First-principles data

* SnAgPtPd [F-43m, cubic]: DFT (r2SCAN) unscreened Drude plasma energy 7.51 eV, negative of the ratio of the real to the imaginary part of the permittivity at 633 nm 0.80, solar absorptance α$_{s}$ (opaque) 30 %, visible light transmittance of a 10 nm film 49 %, interband ε$_{2}$ averaged over 800–2500 nm 13
* AlAg$_{6}$Mg$_{8}$ [R-3, rhombohedral]: DFT (r2SCAN) unscreened Drude plasma energy 5.38 eV, minimum unscreened ħω_p over polarizations 5.03 eV, lowest plasmon excitation energy 8.86 eV, negative of the ratio of the real to the imaginary part of the permittivity at 633 nm 0.99, solar absorptance α$_{s}$ (opaque) 26 %, visible light transmittance of a 10 nm film 32 %
* hexagonal NdRh3Si2 [P6/mmm]: DFT (r2SCAN) unscreened Drude plasma energy 5.16 eV, minimum unscreened ħω_p over polarizations 2.94 eV, lowest plasmon excitation energy 18.01 eV, solar absorptance α$_{s}$ (opaque) 39 %, visible light transmittance of a 10 nm film 26 %, spectral extent of optical hyperbolicity 0.23 eV
* Rh$_{6}$NbSc [Fm-3m, cubic]: DFT (r2SCAN) unscreened Drude plasma energy 6.06 eV, lowest plasmon excitation energy 9.78 eV, negative of the ratio of the real to the imaginary part of the permittivity at 633 nm 0.19, solar absorptance α$_{s}$ (opaque) 33 %, visible light transmittance of a 10 nm film 12 %, interband ε$_{2}$ averaged over 800–2500 nm 46
* Pd$_{2}$FeMg [P4/mmm, tetragonal]: DFT (r2SCAN) unscreened Drude plasma energy 4.30 eV, minimum unscreened ħω_p over polarizations 4.15 eV, negative of the ratio of the real to the imaginary part of the permittivity at 633 nm 0.50, solar absorptance α$_{s}$ (opaque) 35 %, visible light transmittance of a 10 nm film 26 %, spectral extent of optical hyperbolicity 0.00 eV
* InVCo$_{2}$ [P4/mmm, tetragonal]: DFT (r2SCAN) unscreened Drude plasma energy 2.15 eV, minimum unscreened ħω_p over polarizations 1.55 eV, lowest plasmon excitation energy 14.07 eV, solar absorptance α$_{s}$ (opaque) 45 %, visible light transmittance of a 10 nm film 14 %, spectral extent of optical hyperbolicity 0.00 eV
* Al$_{3}$PtSc$_{3}$Ge$_{2}$ [P-62m, hexagonal]: DFT (r2SCAN) unscreened Drude plasma energy 3.14 eV, minimum unscreened ħω_p over polarizations 2.68 eV, lowest plasmon excitation energy 16.25 eV, solar absorptance α$_{s}$ (opaque) 50 %, visible light transmittance of a 10 nm film 20 %, spectral extent of optical hyperbolicity 0.00 eV
* Mg2AgAl [Amm2]: DFT (r2SCAN) unscreened Drude plasma energy 6.60 eV, minimum unscreened ħω_p over polarizations 5.46 eV, lowest plasmon excitation energy 11.20 eV, negative of the ratio of the real to the imaginary part of the permittivity at 633 nm 0.84, solar absorptance α$_{s}$ (opaque) 23 %, visible light transmittance of a 10 nm film 15 %
* RhPd3B2 [Pm]: DFT (r2SCAN) unscreened Drude plasma energy 5.13 eV, minimum unscreened ħω_p over polarizations 3.57 eV, solar absorptance α$_{s}$ (opaque) 44 %, visible light transmittance of a 10 nm film 31 %, spectral extent of optical hyperbolicity 0.00 eV, interband ε$_{2}$ averaged over 800–2500 nm 20
* Mg5Rh6Zn [Immm]: DFT (r2SCAN) unscreened Drude plasma energy 6.34 eV, minimum unscreened ħω_p over polarizations 6.05 eV, lowest plasmon excitation energy 15.62 eV, negative of the ratio of the real to the imaginary part of the permittivity at 633 nm 0.47, solar absorptance α$_{s}$ (opaque) 32 %, visible light transmittance of a 10 nm film 37 %
* Rh$_{2}$GeP [P2$_{1}$/c, monoclinic]: DFT (r2SCAN) unscreened Drude plasma energy 2.85 eV, minimum unscreened ħω_p over polarizations 2.16 eV, lowest plasmon excitation energy 20.60 eV, solar absorptance α$_{s}$ (opaque) 51 %, visible light transmittance of a 10 nm film 19 %, spectral extent of optical hyperbolicity 0.00 eV
* Ir$_{5}$TaSc$_{4}$ [P4/mmm, tetragonal]: DFT (r2SCAN) unscreened Drude plasma energy 4.62 eV, minimum unscreened ħω_p over polarizations 2.31 eV, lowest plasmon excitation energy 13.17 eV, negative of the ratio of the real to the imaginary part of the permittivity at 633 nm 0.44, solar absorptance α$_{s}$ (opaque) 40 %, visible light transmittance of a 10 nm film 37 %
* IrCa$_{2}$ [I4/mcm, tetragonal]: DFT (r2SCAN) unscreened Drude plasma energy 4.19 eV, minimum unscreened ħω_p over polarizations 3.46 eV, lowest plasmon excitation energy 8.90 eV, solar absorptance α$_{s}$ (opaque) 48 %, visible light transmittance of a 10 nm film 40 %, spectral extent of optical hyperbolicity 0.00 eV
* Al$_{2}$TiSi [I4/mmm, tetragonal]: DFT (r2SCAN) unscreened Drude plasma energy 3.79 eV, minimum unscreened ħω_p over polarizations 3.69 eV, lowest plasmon excitation energy 17.81 eV, solar absorptance α$_{s}$ (opaque) 43 %, visible light transmittance of a 10 nm film 14 %, spectral extent of optical hyperbolicity 0.00 eV
* Cd$_{2}$RbF$_{6}$ [P-31m, trigonal]: DFT (r2SCAN) unscreened Drude plasma energy 0.32 eV, minimum unscreened ħω_p over polarizations 0.09 eV, lowest plasmon excitation energy 0.75 eV, spectral width of the transmission window above the plasmon 0.30 eV, solar absorptance α$_{s}$ (opaque) 77 %, visible light transmittance of a 10 nm film 90 %
* GaRhRuSc [F-43m, cubic]: DFT (r2SCAN) unscreened Drude plasma energy 5.06 eV, lowest plasmon excitation energy 14.23 eV, solar absorptance α$_{s}$ (opaque) 47 %, visible light transmittance of a 10 nm film 31 %, interband ε$_{2}$ averaged over 800–2500 nm 20
* Zn$_{3}$Sc$_{4}$Ge [R-3m, rhombohedral]: DFT (r2SCAN) unscreened Drude plasma energy 3.27 eV, minimum unscreened ħω_p over polarizations 3.22 eV, lowest plasmon excitation energy 14.27 eV, solar absorptance α$_{s}$ (opaque) 47 %, visible light transmittance of a 10 nm film 24 %, spectral extent of optical hyperbolicity 0.00 eV
* BiThTe [P4/nmm]: r2SCAN+rVV10 unscreened Drude plasma energy 4.36 eV, minimum unscreened ħω_p over polarizations 1.29 eV, lowest plasmon excitation energy 15.70 eV, solar absorptance α$_{s}$ (opaque) 52 %, visible light transmittance of a 10 nm film 38 %, spectral extent of optical hyperbolicity 0.85 eV
* CaIr3Si7 [R-3c]: DFT (r2SCAN) unscreened Drude plasma energy 2.52 eV, minimum unscreened ħω_p over polarizations 2.07 eV, lowest plasmon excitation energy 20.48 eV, solar absorptance α$_{s}$ (opaque) 57 %, visible light transmittance of a 10 nm film 29 %, spectral extent of optical hyperbolicity 0.00 eV
* Mg9In2Sn [P4/mmm]: DFT (r2SCAN) unscreened Drude plasma energy 6.98 eV, minimum unscreened ħω_p over polarizations 6.66 eV, lowest plasmon excitation energy 11.73 eV, negative of the ratio of the real to the imaginary part of the permittivity at 633 nm 1.1, solar absorptance α$_{s}$ (opaque) 20 %, visible light transmittance of a 10 nm film 16 %
* Pd$_{8}$Mg$_{2}$Sb [C2/m, monoclinic]: DFT (r2SCAN) unscreened Drude plasma energy 4.35 eV, minimum unscreened ħω_p over polarizations 3.70 eV, negative of the ratio of the real to the imaginary part of the permittivity at 633 nm 0.41, solar absorptance α$_{s}$ (opaque) 36 %, visible light transmittance of a 10 nm film 28 %, spectral extent of optical hyperbolicity 0.00 eV
* SrLaSn6 [R-3m]: DFT (r2SCAN) unscreened Drude plasma energy 4.41 eV, minimum unscreened ħω_p over polarizations 3.59 eV, lowest plasmon excitation energy 12.77 eV, negative of the ratio of the real to the imaginary part of the permittivity at 633 nm 0.70, solar absorptance α$_{s}$ (opaque) 27 %, visible light transmittance of a 10 nm film 20 %
* Pt2HfIn [P63/mmc]: DFT (r2SCAN) unscreened Drude plasma energy 4.53 eV, minimum unscreened ħω_p over polarizations 3.44 eV, lowest plasmon excitation energy 13.16 eV, solar absorptance α$_{s}$ (opaque) 51 %, visible light transmittance of a 10 nm film 41 %, spectral extent of optical hyperbolicity 0.00 eV
* AlAu$_{11}$Ba [C2/m, monoclinic]: DFT (r2SCAN) unscreened Drude plasma energy 4.61 eV, minimum unscreened ħω_p over polarizations 3.86 eV, negative of the ratio of the real to the imaginary part of the permittivity at 633 nm 0.81, solar absorptance α$_{s}$ (opaque) 32 %, visible light transmittance of a 10 nm film 34 %, spectral extent of optical hyperbolicity 0.00 eV